First-principles data

| Compound | Functional | Result |
|---|---|---|
| Fd-3m ZnAl2O4(110) on Fd-3m Si(110) | r²SCAN+rVV10 | interfacial work of separation 1.69 J m-2; minimum interfacial distance 1.73 Å; interface dipole Δ -0.883 eV |
| interface of Ge with Si$_{1-x}$Ge$_x$ (x = 0.46875) (substrate: Ge(110)) | HSE06 + SOC | barrier height for electrons going from Ge to Si$_{0.53125}$Ge$_{0.46875}$ -0.157 eV; barrier height for holes going from Ge to Si$_{0.53125}$Ge$_{0.46875}$ 0.330 eV; computed bandgap of Ge 0.716 eV; computed bandgap of Si$_{0.53125}$Ge$_{0.46875}$ 0.889 eV |